DFT results

| crystal | functional | VBO (ZnSb − GaAs) [eV] |
|---|---|---|
| ZnSb(100)/GaAs(100) interface | r2SCAN+rVV10 with HSE06 band edges | 0.786 |